Calculations on AgHfZn₄ in P6/mmm with HSE06 (remark: doubtful: it includes the strain energy of another functional's geometry) yield an energy of formation of -0.1 eV/atom.